Calculated properties

transition-state theory on optB88-vdW//r²SCAN+rVV10 (no better than guessing on published processes) predicts that the initial uptake of MoO2Cl2 after the inhibitor bis(dimethylamino)dimethylsilane (100 Pa; a layer with a one-molecule gap in each cell wherever it stays) on clean molybdenum (110) versus OH-terminated amorphous Ta₂O₅ (4.7 OH/nm²) (under 10 Pa of precursor) (remark: r2SCAN+rVV10 missed its lab check on sticking probabilities; first steps on ideal surfaces, not a film's selectivity; one patch of a glass that a learned potential made; the slab has a lower form; this approach missed its lab check on selectivity; uptake on Mo(110) is rough) has a lg of the substrate-to-substrate uptake rate ratio, Mo(110) divided by Ta₂O₅, T = 250 °C of 3.2.

r²SCAN+rVV10 gives a surface O atom (bonded to Ga, Zn and In, and to Mo of the adsorbate; 1.9 Å below the adsorbate-free surface's top heavy atom) beside intact adsorbed MoO2Cl2 on bare a-InGaZnO₄ (surface coverage 0.86 nm⁻²) (remark: one small patch, and a learned potential made the glass; partly dissociated, with a bond stretched by over 18%; at best metastable, as a reacted form is lower) a bonded O–Ga distance of 1.92 Å, a bonded O–Zn distance of 1.97 Å, a bonded O–In distance of 2.22 Å and an O(surface)-Mo(adsorbate) bond distance of 2.41 Å.

PBE0-D3(BJ)//ωB97X-D3(BJ) gives the gas-phase reaction Zr(N(CH3)2)4 + SiH3NHSiH3 → Zr(N(SiH3)2)(N(CH3)2)3 + HN(CH3)2 (second reactant: a molecular model of an imide bridge; surface modeled: silicon nitride) (remark: not checked against measurements) a 298 K reaction enthalpy of -34.2 kJ mol⁻¹.

HSE06 on r²SCAN+rVV10 geometries gives the 180° domain wall on (10-10) in wurtzite GaP (the zigzag inversion boundary IDB*) (remark: not checked against measurements) a σDW of 236 mJ/m² and a Peierls barrier of the domain wall per unit area of 522.5 mJ/m².

ωB97M-V//r²SCAN+rVV10 predicts that the reaction O-GaEt2* + NH3 → O-GaEt(NH2)* + C2H6 (co-reactant's ligand exchange; following O-H* + GaEt3 → O-GaEt2* + C2H6; the grafted Ga is bonded to one O and one OH of the surface) on low-cristobalite SiO₂(101) with 4.9 single silanol groups per square nanometre (1.63 nm² simulation cell) (remark: r2SCAN+rVV10 missed its lab check on barriers) has an Ea from the adsorbed state of 1.37 eV, a TS energy vs. separated reactants of 0.42 eV and a reverse activation energy from the adsorbed products of 1.04 eV.

RPBE gives Al at the coincidence boundary between Mo (110) and Ru (0001) (Γ = 1/1.05 atoms/nm², 15:16 interface supercell, twisted by 24.7°, Ru lattice strained 3% and 0.9%) (remark: not checked against measurements; an idealized interface, with no sites tried inside the Ru) a segregation energy at the preferred site with respect to the substitutional position in bulk Mo (negative = exothermic) of -0.24 eV.

PBE0-D3(BJ)//ωB97X-D3(BJ) gives the gas-phase dissociative ionization e⁻ + AlH(OEt) → AlH + OEt⁺ (rearranged) + 2 e⁻ (remark: not checked against measurements) a thermodynamic threshold (T = 0 K) of 9.76 eV.

TASK predicts that O_i close to the Si(110)–SiO₂ boundary (d = 0.3 Å into Si from interface 1, 3-fold Si coordination for q = +2, 2-fold for q = 0) (remark: one site in one model; its depth differs with its charge; the same calculation in HSE06 missed its lab check) has an effective U for charge state +1 of -1.76 eV.

rev-vdW-DF2 with HSE06 band edges gives substitutional H on the O site (HO) in HfZrO₄ (HZO) [No. 4] (chemically ordered alloy, host site 2a with 2 Zr/1 Hf/1 O coordination, d_avg = 2.21 Å, Δμ = 0 relative to the pure elements) (remark: not checked against measurements) a defect formation energy with EF halfway between the VBM and CBM of 4.05 eV and a thermodynamically stable charge state at EF = E_VBM + Eg/2 of 1 e.

r²SCAN predicts that a-ZrO₂/a-Al₂O₃ interface with a nearby oxygen vacancy (5.6 Å from interface 2 in a-ZrO₂, coordinated by 3 Zr) (remark: one site in one model; shallow levels aren't counted; a nearby site is lower; a lower state of another sort isn't counted; the defect moves or rebonds away from this site; includes a wider rearrangement of the stack; a lower structure may be missing) has a stable defect charge at EF − EV = 0, with EV that of a-ZrO₂ of 2 e and a most stable charge state when EF lies at the CBM of a-ZrO₂ of 0.00 e.

optB88-vdW//r²SCAN+rVV10 predicts that the reaction Si-H* + Hf(MeCp)2Me2 → Si-Hf(MeCp)2Me* + CH4 (Hf(MeCp)2Me2 = dimethylbis(methylcyclopentadienyl)hafnium) on Si(100) (2×1) reconstructed surface with every dimer atom capped by one H (1.18 nm² periodic slab model) (remark: not checked against measurements) has an energy of the adsorbed products relative to the separated reactants of -1.48 eV, a reaction energy including product desorption, relative to the separated reactants of -1.22 eV and a product desorption energy of 0.26 eV.

scalar-relativistic Hartree-Fock predicts that an isolated pair of neutral Ag and Tl atoms (lowest electronic state found, relative to the separate atoms) (remark: not checked against measurements) has an interaction potential at an internuclear distance of 0.4 Å of 8417.6 eV, an interaction potential at an internuclear distance of 0.45 Å of 5880.3 eV, an interaction potential at an internuclear distance of 0.5 Å of 4244.6 eV, an interaction potential at an internuclear distance of 0.6 Å of 2374.9 eV, an interaction potential at an internuclear distance of 0.7 Å of 1376.1 eV and an interaction potential at an internuclear distance of 0.8 Å of 817.8 eV.

rev-vdW-DF2 predicts that Co/Si-terminated CoSi₂(110) with H in a subsurface interstitial position (most stable subsurface site within 2.15 Å of the surface, 1.2 H per nm²) has a smallest of the three hydrogen vibration frequencies in the rigid-lattice approximation of 647 cm⁻¹, a frequency ν of the second stiffest of the three localized H modes with the host held fixed of 704 cm⁻¹ and a vibrational wavenumber of H in the frozen host (highest of its three modes) of 1861 cm⁻¹.

r²SCAN gives an O atom (bonded to 3 In and 1 Zn; 3.53 Å from the defect) at interstitial H (charge -1; as a hydroxyl; nearest metals In at 2.5 Å, In at 2.8 Å, In at 2.8 Å, In at 3.1 Å and In at 3.4 Å) in amorphous In-Zn oxide (In:Zn = 2:1) (remark: not checked against measurements; a learned potential made the glass; metals trap two of the electrons, and in HSE06 such forms are almost never as stable as charge +1; includes a lasting rearrangement of the glass; without the cell's charged background, about 0.2 eV higher per unit of positive charge; with the core hole its sign may differ) an initial-state O 1s core-level binding energy shift relative to the O average in the defect-free film of -0.24 eV and an initial-state chemical shift of the O 1s XPS binding energy from the same atom's defect-free value of 0.29 eV.

HSE gives F at an interstitial site (Fᵢ) in cuprite (cuprous oxide) (remark: a lower state may be missing; a further charge may be stable; this method missed its lab check) a most positive stable charge state of 0.00 e and a lowest stable charge state of -1 e.

HSE06 on r²SCAN+rVV10 geometries gives an unsupported 6-cation-layer HfO₂ (110) slab cleaved from the tetragonal P42/nmc phase (indexed in a 3.6 × 3.6 × 5.2 Å basis, double-sided H₂O adsorption, 4 per side per 26 Å² cell) (remark: not checked against measurements) a relative energy ΔE taking the bulk m-phase (P21/c) and isolated H₂O at 0 K as zero of -63.2 meV per cation and a parent-crystal ΔE vs. bulk monoclinic (P21/c) of 154.7 meV per cation.

PBE0-D3(BJ)//ωB97X-D3(BJ) predicts that the protonolysis reaction NbBr₅(g) + HCl(g) → NbBr₄Cl(g) + HBr(g) (remark: the same calculation in ωB97M-V missed its lab check on activation energies) has a ΔH‡(298 K) relative to separated reactants on the singlet surface of 9.6 kJ mol⁻¹.

PBEsol (partly with r²SCAN force constants) + T-matrix and Boltzmann transport gives substitutional P on the Sb site (PSb) in AlSb (aluminum antimonide) (N_defect = 1E+20 cm-3, zero defect charge) (remark: the same calculation in r2SCAN missed its lab check) a phononic thermal conductivity kph at 200 K of 37.0 W m-1 K-1, a phononic thermal conductivity kph at 400 K of 19.6 W m-1 K-1 and a phononic thermal conductivity kph at 600 K of 13.0 W m-1 K-1.

r²SCAN gives F at the Mo Σ3 (112) symmetric tilt GB with [1-10] tilt axis (bcc) (minimum-energy interstitial configuration, one solute per 0.73 nm²) (remark: this method missed its lab check) an E_seg vs. substitutional solute in bulk Mo (E_seg < 0: segregation favored) of -0.98 eV.

r²SCAN gives S segregated at the Σ9 (114)[1-10] symmetric tilt grain boundary in fcc Cu (areal solute density 1/1.08 nm⁻²) (remark: not checked against measurements) a surface segregation energy from a substitutional site in bulk Cu, solute at its most stable site on either fracture surface (negative if bound) of -2.55 eV.

RPBE on rescaled r²SCAN geometries predicts that a freestanding 0.56-nm-thick (001)-oriented thin film of NiSi (nickel monosilicide) [No. 62] (8 atomic planes, both surfaces ending in Si 0.59 Å above the adjacent Ni plane as cut) (remark: this method missed its lab check on elements' work functions) has a Φ of 4.22 eV.

CCSD(T)//ωB97X-D3(BJ) predicts that the gas-phase insertion TiI4 + SiF2 → Ti(SiF2I)I3 (remark: the same calculation in ωB97M-V missed its lab check on transition metals' reaction enthalpies; the bond is only partly broken in the product) has a 298 K reaction enthalpy of -43.5 kJ mol⁻¹.

scalar-relativistic r²SCAN gives the boron–copper neutral-atom pair in isolation (lowest-energy state found, separate α and β spatial orbitals) a net unpaired electron count at an internuclear distance of 0.1 Å of 2, a net unpaired electron count at an internuclear distance of 0.125 Å of 2, a net unpaired electron count at an internuclear distance of 0.15 Å of 2, a net unpaired electron count at an internuclear distance of 0.2 Å of 2, a net unpaired electron count at an internuclear distance of 0.25 Å of 2 and a net unpaired electron count at an internuclear distance of 0.3 Å of 2.

r²SCAN+rVV10 predicts that Sc substituting for Hf at the 180° domain wall on (010) in ferroelectric orthorhombic (Pca2_1) HfO₂ (same tetragonal distortion in both domains, no polar-layer offset, q = -1, defect at nonpolar parent coordinates (0, 0, 0), 53 Å² of DW per defect) (remark: not checked against measurements; uncorrected for its images' field, which can attract the wall) has a defect binding energy at the domain wall, where positive values favor binding of 0.000 eV and a magnitude of the defect energy difference between the two domains of 0.001 eV.

ωB97M-V/SMD//B3LYP-D4 predicts that the second transition state in the aqueous cleavage of the Si-C bond of Si(OH)3-C2H5 (a cluster model of a low-k film, as made or after a plasma) by OH⁻ (3 further explicit waters, etchant at 1 mol/L, associative path; at this point: Si-C breaks and H transfer) has a WBI(Si–C_leaving) of 0.23, an IAO-derived charge of the silicon center of 1.87 e and an IAO charge on the leaving C of -0.79 e.

TASK predicts that a V_O–2H complex near the a-SiO₂/a-InGaZnO₄ interface in model 2 (a-InGaZnO₄ side of interface 1, d = 1.2 Å) (remark: one site in one model; a metastable level in HSE06; the glass itself may hold the carrier; the passivant doesn't stay bonded at the defect; includes a wider rearrangement of the stack; the same calculation in HSE06 missed its lab check) has a trap energy ET − EV for the +3/+2 transition, with respect to the a-InGaZnO₄ valence band of 0.45 eV.

scalar-relativistic MP2 predicts that an isolated pair of neutral Si and Ar atoms (lowest electronic state found, relative to the separate atoms) (remark: not checked against measurements) has an interaction potential at an internuclear distance of 1 Å of 80.05 eV, an interaction potential at an internuclear distance of 1.1 Å of 53.46 eV, an interaction potential at an internuclear distance of 1.2 Å of 35.28 eV, an interaction potential at an internuclear distance of 1.3 Å of 23.26 eV, an interaction potential at an internuclear distance of 1.4 Å of 15.40 eV and an interaction potential at an internuclear distance of 1.5 Å of 10.28 eV.

ωB97M-V/SMD//B3LYP-D4 gives the B-O bond-breaking step in the acid hydrolysis of borosilicate glass by aqueous H₃O⁺ (cluster model B(OH)₂-OSi(OH)₃) (with 3 extra explicit water molecules and 1 M etchant, via an associative route) (remark: this method missed its lab check; probably too high, as the hydronium must stay beside the bond) an electronic energy of the post-reactive complex measured from the reactants at infinite separation of -39.1 kJ mol⁻¹.

ωB97X-D3(BJ) gives gaseous Al(SiMe3)Cl⁺ (singlet, rearranged, cation of: chloro(trimethylsilyl)aluminium) a Hirshfeld charge q(Al) of 0.54 e and a Hirshfeld charge q(Cl) of -0.01 e.

optB88-vdW//rev-vdW-DF2 predicts that cyclo[C(CHCH3)CHCHCHCHCH] adsorbed on Ru(0001) precovered with 2.0 CN per nm² (periodic surface cell of 1.02 square nanometres) (remark: the same calculation in rev-vdW-DF2 missed its lab check on clean surfaces) has a formation energy relative to CH₄(g) and H₂(g) of 4.83 eV and an E_ads − E_ads(clean surface), positive if weaker of -0.22 eV.

DFT-LDA gives monoclinic P21/c ZrO₂ with 6.25% cation-site Al doping and 1.56% of O sites vacant for charge compensation (unstressed, disorder represented by a single Zr₃₀Al₂O₆₃ quasirandom cell) (remark: not checked against measurements) an average high-frequency dielectric constant ε∞ of 5.16.

ωB97M-V//r²SCAN+rVV10 gives the reaction SiH2Cl* + H* → SiH2* + HCl(g) (elimination from an adsorbed fragment; the group's Cl leaves with the other site's H) at the two atoms of one dimer (Ge-SiH2Cl and Ge-H) on otherwise H-covered Si(001)-2×1 (2.36 nm² cell) (remark: not checked against measurements; a lower path may exist) an activation energy relative to the initial point of the path of 3.07 eV.